DFT results

When the 22° asymmetric grain boundary (10 -9 -1 7)/(5 -11 6 7) containing C solute atoms in close-packed hexagonal Ru (minimum-energy arrangement found, solute density 6.75 atoms nm⁻²) is calculated with r2SCAN (remark: not checked against measurements), the average segregation energy per solute atom, referenced to the solute's most stable site in bulk Ru (negative = bound) is -1.34 eV.